Simulation summary

compound & space group & functional & heat of formation [eV per atom] \\
\hline
monoclinic La6As3BiSb2 & C2/m & SevenNet-l3i5 (machine-learned potential) & -1.35 \\